Crystal, System, Functional, Remark, Result
4H-SiC (P63mc) with Cd on 1.56% of the C sites (7.6×10²⁰ cm⁻³), "periodic array of neutral dopants, site beside 4 Si (hexagonal), at the undoped r2SCAN lattice, site symmetry 3m, no spin-orbit coupling", TASK on r2SCAN geometries, not checked against measurements, Ω_cell × rms hole–dopant matrix element Mkk′ for k and k′ 0.59 Å⁻¹ apart at 0.14 eV from the band edge 99 eV Å³
"Cd-substituted SiGe (F-43m, Ge-site dopant fraction 6.25%, dopant concentration 1.5×10²¹ cm⁻³)", "ordered alloy, periodic array of neutral dopants, at the undoped r2SCAN lattice, no spin-orbit coupling", DFT-r2SCAN, not checked against measurements, Ω_cell × rms hole–dopant matrix element Mkk′ for k and k′ 0.80 Å⁻¹ apart at 0.36 eV from the band edge 220 eV Å³
GaSb (F-43m) with Zn on 1.56% of the Ga sites (2.7×10²⁰ cm⁻³), "periodic array of neutral dopants, at the undoped r2SCAN+rVV10 lattice, no spin-orbit coupling", DFT-r2SCAN, not checked against measurements, Ω_cell × rms hole–dopant matrix element Mkk′ for k and k′ 0.45 Å⁻¹ apart at 0.22 eV from the band edge 44 eV Å³
"InAlP2, P-4m2 phase, with 6.25% of P replaced by C (1.4 × 10^21 cm^-3)", "ordered alloy, periodic array of neutral dopants, at the undoped r2SCAN lattice, no spin-orbit coupling", LAK on r2SCAN geometries, not checked against measurements, Ω_cell × rms hole–dopant matrix element Mkk′ for k and k′ 0.78 Å⁻¹ apart at 0.21 eV from the band edge 3 eV Å³
"Si-substituted GaSb (F-43m, Sb-site dopant fraction 6.25%, dopant concentration 1.1×10²¹ cm⁻³)", "periodic array of neutral dopants, at the undoped r2SCAN+rVV10 lattice, no spin-orbit coupling", DFT-r2SCAN, not checked against measurements, Ω_cell × rms hole–dopant matrix element Mkk′ for k and k′ 0.73 Å⁻¹ apart at 0.32 eV from the band edge 16 eV Å³
"Cd-substituted BAs (F-43m, B-site dopant fraction 6.25%, dopant concentration 2.3×10²¹ cm⁻³)", "periodic array of neutral dopants, at the undoped r2SCAN lattice, no spin-orbit coupling", DFT-r2SCAN, not checked against measurements, Ω_cell × rms hole–dopant matrix element Mkk′ for k and k′ 0.93 Å⁻¹ apart at 0.52 eV from the band edge 170 eV Å³
GaAlAs2 in the P-4m2 structure with 6.25% substitution of Al by Mg (6.8×10²⁰ cm⁻³), "ordered alloy, periodic array of neutral dopants, at the undoped r2SCAN lattice, no spin-orbit coupling", DFT-r2SCAN, not checked against measurements, Ω_cell × rms hole–dopant matrix element Mkk′ for k and k′ 0.55 Å⁻¹ apart at 0.21 eV from the band edge 2 eV Å³
AlAs (F-43m) with Si on 3.12% of the As sites (6.8×10²⁰ cm⁻³), "periodic array of neutral dopants, at the undoped r2SCAN lattice, no spin-orbit coupling", TASK on r2SCAN geometries, not checked against measurements, Ω_cell × rms hole–dopant matrix element Mkk′ for k and k′ 0.55 Å⁻¹ apart at 0.17 eV from the band edge 110 eV Å³
InAlP2 (P-4m2) containing 1.4×10²¹ Cd atoms/cm³ in place of 12.5% of the Al atoms, "ordered alloy, periodic array of neutral dopants, at the undoped r2SCAN lattice, no spin-orbit coupling", TASK on r2SCAN geometries, not checked against measurements, Ω_cell × rms hole–dopant matrix element Mkk′ for k and k′ 0.78 Å⁻¹ apart at 0.21 eV from the band edge 73 eV Å³
"Cu-substituted ZnSe (F-43m, Zn-site dopant fraction 6.25%, dopant concentration 1.4×10²¹ cm⁻³)", "periodic array of neutral dopants, at the undoped r2SCAN lattice, no spin-orbit coupling", DFT-r2SCAN, not checked against measurements, Ω_cell × rms hole–dopant matrix element Mkk′ for k and k′ 0.78 Å⁻¹ apart at 0.21 eV from the band edge 140 eV Å³
"P-doped γ-InSe (space group R3m), 3.12% P on the Se sublattice, 5.3×10²⁰ cm⁻³", "bulk layered crystal, periodic array of neutral dopants, site beside 3 In (in its layer's lower half, along z), at the undoped r2SCAN+rVV10 lattice, site symmetry 3m, no spin-orbit coupling", r2SCAN on r2SCAN+rVV10 geometries, "not checked against measurements; another form is close in energy, and other methods may prefer it", Ω_cell × rms hole–dopant matrix element Mkk′ for k and k′ 0.52 Å⁻¹ apart at 0.36 eV from the band edge 200 eV Å³
beryllium-doped SiGe (F-43m) with a dopant concentration of 3.7×10²⁰ atoms/cm³ (1.56% of the germanium replaced), "ordered alloy, periodic array of neutral dopants, at the undoped r2SCAN lattice, no spin-orbit coupling", LAK on r2SCAN geometries, not checked against measurements, Ω_cell × rms hole–dopant matrix element Mkk′ for k and k′ 0.49 Å⁻¹ apart at 0.26 eV from the band edge 70 eV Å³
ZnTe (F-43m) with Na on 3.12% of the Zn sites (5.6×10²⁰ cm⁻³), "periodic array of neutral dopants, at the undoped r2SCAN+rVV10 lattice, no spin-orbit coupling", TASK on r2SCAN geometries, not checked against measurements, Ω_cell × rms hole–dopant matrix element Mkk′ for k and k′ 0.52 Å⁻¹ apart at 0.21 eV from the band edge 64 eV Å³
cadmium-doped AlSb (F-43m) with a dopant concentration of 5.4×10²⁰ atoms/cm³ (3.12% of the aluminum replaced), "periodic array of neutral dopants, at the undoped r2SCAN+rVV10 lattice, no spin-orbit coupling", LAK on r2SCAN geometries, not checked against measurements, Ω_cell × rms hole–dopant matrix element Mkk′ for k and k′ 0.51 Å⁻¹ apart at 0.21 eV from the band edge 110 eV Å³
"Be-substituted SiGe (F-43m, Si-site dopant fraction 6.25%, dopant concentration 1.5×10²¹ cm⁻³)", "ordered alloy, periodic array of neutral dopants, at the undoped r2SCAN lattice, no spin-orbit coupling", LAK on r2SCAN geometries, not checked against measurements, Ω_cell × rms hole–dopant matrix element Mkk′ for k and k′ 0.80 Å⁻¹ apart at 0.36 eV from the band edge 120 eV Å³
"Zn-doped Si (Fd-3m, 7.7×10²⁰ cm⁻³, 1.56 at.% substitutional Zn)", "periodic array of neutral dopants, at the undoped r2SCAN lattice, no spin-orbit coupling", DFT-r2SCAN, not checked against measurements, Ω_cell × rms hole–dopant matrix element Mkk′ for k and k′ 0.58 Å⁻¹ apart at 0.29 eV from the band edge 160 eV Å³